amorphous SiO2 bearing 2.1 trimethylsiloxy (OSiMe3) groups and 2.1 OH per nm², C atom (in C11H20O2; bonded to 4 C; one of 2 alike) of reacted 2,2,6,6-tetramethyl-3,5-heptanedione (enol) (turned into C12H23O2 (with CH3 from the slab, on Si)), θ = 0.69 nm⁻² by HSE06 ΔSCF on r2SCAN+rVV10 geometries (remark: not checked against measurements; one small patch, and a learned potential made the glass; the surface is metastable, as it has a lower form; other products may be lower) -> core-level C 1s binding-energy shift (relative to C bonded to 4 C in gaseous Hthd, a mean over 2 such atoms) -1.32 eV
Cl on O's site in amorphous In-Ga-Zn oxide (In:Ga:Zn = 1:2:1), at an O site originally bonded to Ga at 1.85 Å, Zn at 1.94 Å, In at 2.27 Å by HSE06 (relaxed in HSE06) (remark: a learned potential made the glass; not checked against measurements; one site in one model) -> Fermi level, counted upwards from the conduction band minimum, at which the ion takes two electrons and parts into a neutral O vacancy and a distant ion (charge +1) 0.20 eV
cubic O3Y2 in Ia-3, no. 206, complex of germanium incorporated on the yttrium sublattice and a hydrogen interstitial defect (Ge_Y–H_i), charge +1, spin 1/2, on the Y site with 6 O at a mean 2.28 Å, about C1 symmetry, nucleus: O with 3 Y at 2.23 to 2.25 Å, 2.59 Å from the atom with the most spin by DD-PBE0 on HSE06 geometries (remark: this charge is never the stable one) -> ¹⁷O isotropic hyperfine coupling constant -37.4 MHz, uniaxial hyperfine constant b of the oxygen-17 nucleus (A∥ = a + 2b) -12.1 MHz, nuclear quadrupole coupling constant of ¹⁷O -1.27 MHz, ∫(ρ↑ − ρ↓) dV over the atom's Voronoi cell 0.079 electrons
O vacancy with added H near the interface of amorphous HfO2 on monolayer WS2, 1.1 Å from interface 1 on the amorphous HfO2 side by r2SCAN+rVV10 (remark: one site in one model; shallow levels aren't counted; the passivant doesn't stay bonded at the defect; includes a wider rearrangement of the stack) -> equilibrium charge state at EF = E_VBM of monolayer WS2 3 e, charge state with the lowest formation energy for EF at the CBM of ML WS2 1 e
wurtzite OZn, complex of silver incorporated on the zinc sublattice and a zinc monovacancy (Ag_Zn–V_Zn), total magnetic moment 1 μB for q = 0 and 0 μB for q = -1 by DD-r2SCAN + one-dimensional multiphonon theory with HSE06 coupling (remark: a lower electronic state was found; such values missed their lab check badly, and real capture can be far faster) -> direct nonradiative multiphonon electron capture cross section at T = 300 K, initial charge state 0 4.5e-20 cm²
hexagonal Si2V in P6_222, no. 180, fluorine interstitial defect (F_i), energetically preferred site, F with 1 Si and 2 V neighbors by r2SCAN meta-GGA (remark: rough, from a coarse k-mesh) -> relaxation volume 14.3 Å3
one S atom on a suspended h-BN monolayer with a N-centred tetravacancy (the N and its three nearest neighbours removed) by RPBE-D3(0) on r2SCAN+rVV10 geometries (remark: r2SCAN+rVV10 missed the one such barrier measured; bonds of the sheet break open; the top is no saddle, but the path's highest minimum; only between two bound sites, not for getting free; leaving the opening costs more; partly strain, at r2SCAN+rVV10's lattice constant) -> sheet-crossing barrier Eb referenced to the landing site 0.00 eV, through-sheet barrier measured from the most strongly bound site 0.04 eV
substitutional N on the O site in amorphous Ga-Zn-O (Ga:Zn = 5:1), O site, originally CN = 3 with r(O–Ga) = 1.84, 1.88, 1.90 Å by HSE06 hybrid DFT (remark: a learned potential made the glass; not checked against measurements, and a related check on crystals missed; the RPA puts such levels lower in energy; one site in one model) -> (+/-) charge transition level below the CBM 1.69 eV
(001) facet of SnF4, reaction Sn* + 4 F* + 2 PEt3(g) → Sn vacancy + SnF4(PEt3)2(g) at a top Sn atom (originally bonded to 6 F), cell area 1.65 nm² by RPBE//r2SCAN+rVV10 (remark: not checked against measurements) -> ΔE_overall per atom removed -0.23 eV
the reaction Ru(cod)(CO)3* → Ru(cod)(CO)2* + CO* on Ru(0001) precovered with 10.1 H per nm², 1.59 nm² cell, cod: 1,5-cyclooctadiene by rev-vdW-DF2 (remark: this method missed its lab check on clean surfaces' barriers; the search may have missed a lower arrangement of the layer) -> apparent activation energy relative to the gas-phase reactant -3.40 eV
Al3Ti in I4/mmm, free-standing 3.21 nm thick (001) film, D022 structure, 15 atomic layers, both faces Al-terminated by PBEsol on rescaled r2SCAN geometries -> N(EF) 0.375 states/(eV atom)
amorphous InGaZnO4, Ga atom (neighbours O at 1.83, 1.86 and 1.88 Å; H at 1.56 Å; nearest metal Ga at 2.93 Å; 1.56 Å from the defect) at an O vacancy holding one H (charge -1; as H on metal; the missing O was bonded to 1 In, 2 Ga and 1 Zn; nearest metals Ga at 1.5 Å, Zn at 1.7 Å, In at 2.4 Å, Ga at 2.5 Å and Ga at 2.9 Å) by r2SCAN meta-GGA (remark: not checked against measurements; a learned potential made the glass; it may ionize in a larger cell; metals trap two of the electrons, and in HSE06 such forms are almost never as stable as charge +1; without the cell's charged background, about 0.2 eV higher per unit of positive charge; with the core hole its sign may differ) -> Ga 1s binding energy shift in the initial-state approximation, relative to the Ga mean in the pristine film -0.44 eV, Ga 1s binding energy shift without final-state effects, relative to the same atom in the absence of the defect -0.59 eV
O vacancy near the interface of amorphous HfO2 on one-layer MoS2, 6.1 Å into the amorphous HfO2 from interface 1, total charge +2, reaction: H in the O vacancy + H on a nearby anion → the vacancy + H2 by HISS + transition-state theory with a kT/h prefactor (remark: one path at one site in one model; the reactants have a lower arrangement; not checked against measurements) -> log₁₀ of the forward reaction rate (s⁻¹) including zero-point energy at 125 °C 8.0, log₁₀ of the forward reaction rate (s⁻¹) including zero-point energy at 400 °C 10.3
β-Ga2O3 in C2/m, K on Ga's site, on the Ga site with 6 O neighbours at a mean 2.00 Å, net spin 1 μB at charge -1 and 0 μB at charge -2 by r2SCAN + one-dimensional multiphonon theory with HSE06 coupling (remark: one charge is never the lowest (negative U); such values missed their lab check badly, and real capture can be far faster) -> direct nonradiative multiphonon electron capture cross section at T = 300 K, initial charge state -1 7.7e-21 cm²
clean Rh(111) surface, surface Rh atom (bonded to 9 Rh, and to Ti of the adsorbate; level with the adsorbate-free surface's top heavy atom) beside intact adsorbed Ti(OMe)4, θ = 1.01 nm⁻² by PBEsol ΔSCF on r2SCAN+rVV10 geometries (remark: its lab check passed, but had no case like this) -> Rh 3d5/2 core-level binding energy (CLBE, Fermi-level reference, aligned to one measured peak) 306.93 eV, ΔEB(Rh 3d5/2) relative to the substrate line -0.29 eV
an N vacancy near the interface of Al2O3 on Al0.25Ga0.75N(0001), 1.5 Å into the Al0.25Ga0.75N from interface 1, the Ga face, (0001), of Al0.25Ga0.75N against Al2O3 by r2SCAN meta-GGA (remark: one site in one model; a metastable level in HSE06; the defect moves or rebonds away from this site; a lower state of another sort isn't counted; the same calculation in HSE06 missed its lab check) -> Et − Ev (+3/+2), Al0.25Ga0.75N 1.00 eV
cubic RuSi in Pm-3m, no. 221, vacancy-assisted hafnium migration, replacing silicon, with a silicon-site vacancy as its partner by r2SCAN meta-GGA -> QTAIM (Bader) net atomic charge of Hf at the saddle point 1.64 e, magnetic moment of Hf at the transition state 0 μB, transition-state relaxation volume 7.9 Å3, minimum Hf-Ru distance at the transition state 2.41 Å, minimum Hf-Si distance at the transition state 3.13 Å
4L GaSe (AbbA/CaaC/AccA/CaaC), site letters run upward through the stack, cations lowercase and anions uppercase by rev-vdW-DF2 (remark: not checked against measurements; sensitive to the choice of valence shells) -> Eb per interface 15.53 meV/Å^2
CH3CHCH(ads) → CH3CCH(ads) + H(ads) on Al-terminated NiAl(100) by harmonic transition-state theory on rev-vdW-DF2 (remark: this method missed its lab check on barriers) -> log10(k1/s⁻¹), forward step, T = 200 °C 10.1, log10(k1/s⁻¹), forward step, T = 300 °C 10.7, log10(k1/s⁻¹), forward step, T = 400 °C 11.1, log10 kb (s⁻¹ per site, unit coverages) at 300 °C 6.4
the gas-phase abstraction NbH3Cp2 + O → NbH2Cp2 + OH by PW6B95-D3(BJ) on a saddle from the learned potential OrbMol-v2 (remark: not checked against measurements; DFT didn't confirm this saddle) -> transition-state electronic energy relative to the separated reactants, triplet path -9.4 kJ mol⁻¹
amorphous In-Ga mixed oxide with a molar In-to-Ga ratio of 1:5, O atom (bonded to 1 In and 2 Ga; 3.34 Å from the defect) at interstitial H (charge +1; as a hydroxyl; nearest metals Ga at 2.3 Å, In at 2.6 Å, Ga at 2.7 Å, In at 2.9 Å and In at 2.9 Å) by r2SCAN meta-GGA (remark: not checked against measurements; a learned potential made the glass; without the cell's charged background, about 0.2 eV higher per unit of positive charge; with the core hole its sign may differ) -> O 1s binding energy shift in the initial-state approximation, relative to the O mean in the pristine film 0.09 eV, O 1s binding energy shift without final-state effects, relative to the same atom in the absence of the defect 0.10 eV
dissociative ionization of isolated Mn(OH)(Me-amd) by electron impact, forming the Mn(OH)⁺ ion, a neutral Me-amd fragment and 2 electrons, Me-amd: N,N'-dimethylacetamidinato by B2GP-PLYP-D3(BJ)//ωB97X-D3(BJ) (remark: not checked against measurements) -> thermodynamic energy threshold E_thr at 0 K 11.43 eV
wurtzite GaN in P63mc, B on Ga's site next to Fe on Ga's site, charge -1, spin 2, about C1 symmetry, nucleus: Fe with 4 N at 2.04 to 2.08 Å, part of the defect and with the most spin by PBEsol on HSE06 geometries (remark: transition-metal guests' couplings missed their lab check; the orbital term is left out, and may be large) -> A_iso(⁵⁷Fe) -11.5 MHz, ⁵⁷Fe dipolar hyperfine parameter A_dip (A∥ = A_iso + 2A_dip) -4.83 MHz
gas-phase dissociative ionization e⁻ + Rh(allyl)(CO)2 → Rh(allyl)(CO) + CO⁺ + 2 e⁻ by CCSD(T)//ωB97X-D3(BJ) (remark: not checked against measurements) -> thermodynamic energy threshold E_thr at 0 K 15.90 eV